DFT results

1. orthorhombic perovskite CaVO3(100), film thickness 8.0 Å: r2SCAN+D3(BJ) WF 4.08 eV
2. Y4CoPd (space group C2/c), (001) surface, 10.2 Å film: BEEF-vdW WF 3.15 eV
3. Co-Cu-In-Bi compound CoCuInBi (space group Pmc2_1), (010)-oriented surface, film thickness 5.5 Å: vdW-DF2 WF 4.44 eV
4. TiSiGe (space group Fdd2), (010) surface, 10.8 Å film: WC WF 3.82 eV
5. Ti2InN (titanium indium nitride) (space group R-3m), (11-20)-oriented surface, film thickness 9.2 Å: r2SCAN+SOC WF 3.65 eV
6. Pt-Ga-Sn compound Pt7Ga2Sn (space group I4/mmm), (100)-oriented surface, film thickness 4.0 Å: GGA-PBEsol WF 5.11 eV
7. face-centered cubic Ru(110), film thickness 8.0 Å: r²SCAN WF 4.26 eV [observed: Ru (hcp, P63/mmc): work function = 4.71 eV (298 K)]
8. Ta3In, (110) film, about 7 Å thick, with Mg for the outermost In: r²SCAN WF 4.72 eV